compound; symmetry; functional; calculated electronic band gap [eV]
monoclinic F₄HgRa; C2/c, No. 15; HSE06 hybrid DFT; 4.36